Calculated properties

amorphous InGaZnO$_{4}$ with a low mass density of 5.24 g cm⁻³, O atom (bonded to 2 In and 1 Ga at 1.84 to 2.38 Å), sample 8, generated by quenching, no defect introduced by LAK on r²SCAN geometries (remark: such values missed their lab check; a learned potential made the glass) -> ¹⁷O quadrupole coupling C_Q (eQV_zz/h) 4.86 MHz